DFT results

sapphire (Al₂O₃), C–Zn defect pair (C_Al–Zn_Al), charge -1, spin 1/2, about C1 symmetry, nucleus: Al with 6 O at 1.75 to 2.06 Å, 3.1 Å from the atom with the most spin | HSE06 hybrid DFT (remark: the isotropic part lacks core polarization) | a_iso(²⁷Al): 22.8 MHz | b(²⁷Al) = (A_∥ − A_iso)/2: 1.93 MHz
wurtzite AlN, Fe incorporated on the Al sublattice, charge -1, spin 2, about Cs symmetry, nucleus: Al with 4 N at 1.84 to 1.91 Å, 3.1 Å from the atom with the most spin, mean of 2 alike | HSE06 hybrid DFT (remark: the isotropic part lacks core polarization) | a_iso(²⁷Al): 3.08 MHz | b(²⁷Al) = (A_∥ − A_iso)/2: 0.64 MHz